Simulation summary

## orthorhombic (Pca2_1) Hf₀.₅Zr₀.₅O₂(001) ferroelectric capacitor with W(110) electrodes at zero bias, 8 cation planes thick, ordered alloy, bcc W strained to fit the film, abrupt single-domain model, polarization counted from cubic fluorite, with 1/2 O added and 1/2 H added for each outermost cation at its top interface, polarized toward the top interface
TASK on r²SCAN+rVV10 geometries results
remark: not checked against measurements
shift of the top interface's electron barrier from the stoichiometric interface's: -0.31 eV

## Cu (space group #225), cleavage fracture on a (111) plane decorated with Y_Cu substitutional defects, yttrium sheet concentration 4.52/nm², equivalent to 1 in every 4 primitive planar cells, neutral supercell, split at an interlayer distance of 2.06 Å
r²SCAN results
rigid separation energy (at a rigid opening of 2.2 Å): 1.626 J/m²
rigid separation energy (rigidly separated, far apart): 2.102 J/m²

## missing O atom with 2 H atoms added, near the boundary of amorphous Al₂O₃ on amorphous InGaZnO₄, distance from interface 1 into the amorphous InGaZnO₄: 1.5 Å
HSE06 results
remark: one site in one model; a nearby site is lower; a lower state of another sort isn't counted; a lower structure may be missing; includes a wider rearrangement of the stack; not checked against measurements
binding energy (positive if bound) relative to 2 separate atoms of interstitial H 4.7 Å into the amorphous InGaZnO4 (Fermi level at the CBM of amorphous InGaZnO4): -0.53 eV

## diamond-cubic Ge (space group Fd-3m), Cl on Ge's site, with the pure elements as reservoirs
HSE06 results
remark: an unsure finite-size correction; not converged with the cell's size; not checked against measurements
formation energy with Fermi level at valence band top (charge -1): 2.93 eV

## Ti(NH2)Cl3 adsorbed on N/Ti-terminated TiN(100)
optB88-vdW//rev-vdW-DF2 results
remark: the same calculation in rev-vdW-DF2 missed its lab check
formation energy (against Ti(s), HCl(g), NH3(g) and H2(g)): -8.41 eV

## amorphous In-Zn-O with In:Zn = 2:1, O atom (bonded to 1 In and 2 Zn; 2.63 Å from the defect) at an O vacancy holding two H (charge 0; as two H on metals; the missing O was bonded to 2 In and 2 Zn; nearest metals In at 2.1 Å, Zn at 2.2 Å, Zn at 2.3 Å, In at 2.3 Å and Zn at 3.3 Å)
r²SCAN results
remark: such values missed their lab check; a learned potential made the glass
quadrupole coupling C_Q of ¹⁷O: 3.95 MHz
field-gradient asymmetry η: 0.77

## Ru2Si (space group Pnma), randomly placed Ru atoms on Si sites, 6.2 per 100 lattice sites, or 19% of the Si sites
PBEsol results
typical distance from Si to the nearest Si: 3.23 Å
typical distance from Si to the nearest Ru: 2.42 Å
typical distance from Ru to the nearest Ru: 2.59 Å

## amorphous In-Ga-Zn oxide (In:Ga:Zn = 2:2:1), O atom (bonded to 2 In and 2 Ga; 3.77 Å from the defect) at interstitial H (charge -1; as a hydroxyl; nearest metals Ga at 2.4 Å, Zn at 2.6 Å, Zn at 2.6 Å, In at 2.8 Å and Ga at 2.9 Å)
LAK on r²SCAN geometries results
remark: such values missed their lab check; a learned potential made the glass; it may ionize in a larger cell; metals trap two of the electrons, and in HSE06 such forms are almost never as stable as charge +1
quadrupole coupling C_Q of ¹⁷O: -1.51 MHz